According to DFT-r2SCAN, BaMgO2 (P3121, #152) has a mass per unit volume of 4.74 g/cm^3, a signed distance to the hull of all other phases (positive above) of 56 meV atom⁻¹ and a cohesive energy per atom of 5.17 eV atom⁻¹.

At the DFT-r2SCAN level, Ti3Ta2C4 (P-3m1, #164) shows a γ (most stable face and termination) of 2.10 J/m^2 and a work function Φ for the most stable facet and termination of 4.39 eV.